CuInPt$_{2}$ in P4/mmm by WC → density of states within about 0.2 eV of the Fermi level 0.258 states/eV per atom, mean Fermi velocity 6.027 10⁵ m/s
InPdPt in C2/m by PBEsol → density of states within about 0.2 eV of the Fermi level 0.329 states/eV per atom
Ag$_{3}$Pt$_{5}$ in R$\bar{3}$m by r2SCAN+D3(BJ) → density of states within about 0.2 eV of the Fermi level 0.630 states/eV per atom
B$_{2}$La$_{2}$NiPdRh$_{4}$ in I4/mmm, -1.5% uniaxial strain along [001] by SCAN+rVV10 → density of states within about 0.2 eV of the Fermi level 0.147 states/eV per atom
AgRu in Pmma by BEEF-vdW → density of states within about 0.2 eV of the Fermi level 1.047 states/eV per atom, mean Fermi velocity 2.941 10⁵ m/s
BaMn$_{2}$Sn$_{2}$ in I4/mmm, +2.25% shear strain between [100] and [001] by PBEsol → density of states within about 0.2 eV of the Fermi level 0.357 states/eV per atom, largest spin moment on one atom 3.584 μB
NiRuY$_{2}$Zn in Imm2, -2% biaxial strain in the (001) plane by rev-vdW-DF2 → density of states within about 0.2 eV of the Fermi level 0.614 states/eV per atom
TiNiGe in P-6m2, on the lattice of TiIrGe by r²SCAN → density of states within about 0.2 eV of the Fermi level 0.600 states/eV per atom, mean Fermi velocity 2.740 10⁵ m/s, spin polarisation near the Fermi level -13.42 %